{"formula": "Ru2AgAu3O10", "sg": "Pmm2", "xc": "r²SCAN+D3(BJ)", "DOS within ~0.4 eV of EF [states/eV per atom]": 0.159}
{"formula": "LaNiSb", "sg": "P6_3/mmc", "xc": "MACE-MPA-0 (machine-learned potential)", "ΔEf [eV/atom]": -0.89}
{"formula": "Li3PSe4", "sg": "I-42m", "xc": "rMGGAC", "threshold energy for strong absorption (10 per micrometer) [eV]": 3.878, "reflectance (589 nm) [%]": 14.74, "optical constant n at 589 nm": 2.246, "optical constant k at λ = 589 nm": 0.000, "optical constant n at 193 nm": 1.934, "optical constant k at λ = 193 nm": 0.738}
{"formula": "W2Mo3S9Se", "sg": "Cm", "case": "2D form, layer count 1", "xc": "HSE06+D3(BJ)", "calculated energy band gap [eV]": 2.17}
{"formula": "TiMoS2Se2", "sg": "Pm", "xc": "DFT (LDA)", "DOS within ~0.4 eV of EF [states/eV per atom]": 0.268}
{"formula": "TlCNS", "sg": "Pbcm", "case": "(010) surface, 10.0 Å film", "xc": "PET-MAD-S 1.6 (machine-learned potential)", "E_surf [J m⁻²]": 0.18}
{"formula": "YMnSiN", "case": "film, in (100) orientation,, around 7 Å in thickness, indices relative to the ordered structure's axes, outermost Mn exchanged for Ni", "xc": "PBEsol+DMFT", "largest screened d-shell local moment in the paramagnetic phase [μB]": 1.498, "largest instantaneous d-shell magnetic moment [μB]": 2.360}
{"formula": "ZrTiPd2", "case": "film, in (110) orientation,, around 13 Å in thickness, indices relative to the ordered structure's axes, outermost Pd exchanged for Pt", "xc": "v2-sregTM", "workfunction [eV]": 3.95}